Simulation summary

[LDA on rescaled PBEsol geometries] molybdenum [No. 229], [01̄1]-oriented step edge, as found on vicinal surfaces inclined toward (100), on the (211) face, no reconstruction, monolayer-high (remark: not checked against measurements; not resolved from the numerical error): step interaction parameter A (E_int/L = A/w² for step length L and terrace width w) = -292 meV Å
[RPBE//rev-vdW-DF2] the reaction cyclo[CH(SiH)CHCHCHCH]* → cyclo[CH(Si)CHCHCHCH]* + H* on Si-terminated TaSi2(10-12): activation energy from the adsorbed reactant = 0.02 eV
[r2SCAN+rVV10] t-ZrO₂:Gd (P42/nmc) with 12.5% Gd on the cation sublattice and 3.12% charge-compensating V_O on the O sublattice, epitaxially strained to the (001) plane of the polar phase at 0% biaxial strain, in its own lowest-energy orientation, single Zr₂₈Gd₄O₆₂ SQS (remark: the tetragonal cell is distorted, and is tetragonal only on average): mean Born charge of gadolinium = 4.03 e, mean Born charge of zirconium = 5.34 e, mean Born charge of oxygen = -2.67 e
[HSE06 on r2SCAN+rVV10 geometries] Ca and Hf co-doped wurtzite AlN (16.7% and 16.7% of cation sites, respectively), unstressed, one Al₃₂Ca₈Hf₈N₄₈ SQS, uniform polarity inversion across the flat-layer hexagonal state: computed E_g (at the transition state) = 2.0 eV
[r2SCAN+rVV10] a-Si:H supercell of composition H₁₂Si₁₀₈ (hydrogen atomic fraction 10%), reaction Si-Si + NH3 → Si-NH2 + H-Si of one molecule with one Si-Si bond, at one 2.33 Å bond picked as typical, with the attacked Si bonded to 4 Si, and the leaving Si to 4 Si at angles of 98°, 99° and 102° to the bond, with the molecule beside it, before it reacts (remark: a learned potential made the glass): Bader charge on Si at the site of attack = -0.08 e, Bader charge of the leaving silicon = 0.22 e, Bader charge q of the N from the incoming molecule = -1.20 e, Bader effective charge of the H atom that undergoes transfer = 0.40 e
[TASK] vacant O site near the interface of the Hf₀.₅Zr₀.₅O₂/SiO₂ stack on the (001) face of Si, 0.1 Å into the amorphous Hf0.5Zr0.5O2 from interface 3, the second interface of SiO2 with Hf0.5Zr0.5O2, at a site bonded to 1 Si + 1 Zr (remark: one site in one model; a metastable level in HSE06; a lower structure may be missing; the same calculation in HSE06 missed its lab check): ε(+2/+1) − E_VBM, Si = 0.58 eV
[r2SCAN ΔSCF] amorphous gallium zinc oxide with an atomic Ga:Zn ratio of 5:1, Ga atom (neighbours O at 1.81, 1.82 and 1.84 Å; H at 1.56 Å; nearest metal Ga at 2.81 Å; 1.56 Å from the defect) at an O vacancy holding two H (charge +2; as one H on metal and a hydroxyl; the missing O was bonded to 3 Ga; nearest metals Ga at 1.8 Å, Ga at 1.9 Å, Ga at 2.2 Å, Ga at 3.4 Å and Ga at 3.7 Å) (remark: not checked against measurements; a learned potential made the glass; without the cell's charged background, about 0.2 eV higher per unit of positive charge): Ga 2p binding energy relative to the average for gallium in the defect-free film = 0.46 eV
[HISS] V_O near the orthorhombic Hf₀.₅Zr₀.₅O₂(100)/amorphous Al₂O₃ interface, 0.7 Å into the amorphous Al2O3 from interface 1, total charge +2, reaction: H in the O vacancy + H on a nearby anion → the vacancy + H2 (remark: one path at one site in one model; the reactants have a lower arrangement; not checked against measurements): forward activation energy = 0.65 eV, energy difference between final and initial states, E_f − E_i = 0.39 eV
[r²SCAN] metal-insulator-metal stack of monoclinic (001) HfO₂ with (111) TiN electrodes, Hf atom (bonded to 5 O at 1.99 to 2.39 Å and 1 Ti at 2.96 Å; 2.7 Å into the monoclinic HfO2(001) from the electrode's outer plane) in a stack (remark: one small model of the interface): q_Bader(Hf) in the ground state = 2.16 e, number of electrons gained by the core-ionized atom in bands within ~1 eV of E_F = 0.36
[HSE06] intact Zn–O bond near the amorphous Al₂O₃/amorphous In₃GaZn₂O₈ interface, 0.6 Å into the amorphous In3GaZn2O8 from interface 2, total charge 0, reaction: Zn-O + H2 → Zn-H + H-O (remark: one path at one site in one model; may include a change elsewhere in the stack; not checked against measurements): E_TS − E_FS = 1.17 eV
[rev-vdW-DF2] Co(CH3CH(CH2)NC(CH3)NCH(CH3)CH3)(iPr-amd) adsorbed on Co(0001), iPr-amd: N,N'-diisopropylacetamidinate: longest carbon-nitrogen bond length in the adsorbate = 1.50 Å, longest cobalt-nitrogen bond length in the adsorbate = 1.96 Å
[transition-state theory on ωB97M-V//r2SCAN+rVV10 with a CCSD(T) cluster correction] H-passivated 4H-SiC(0001̄) surface with bilayer steps, reaction CH4(g) + H* → CH3* + H2(g) (exchange with a surface group; the two bonds swap partners) at a surface Si atom at a step's edge, surface cell area 2.62 nm² (remark: not checked against measurements): log10 of the rate in s⁻¹ per unoccupied site for gas-phase reactant at 1 Torr crossing the barrier at 1100 °C = -9.6, log10 of the rate in s⁻¹ per unoccupied site for gas-phase reactant at 1 Torr crossing the barrier at 1350 °C = -7.5, log10 of the rate in s⁻¹ per unoccupied site for gas-phase reactant at 1 Torr crossing the barrier at 1600 °C = -5.8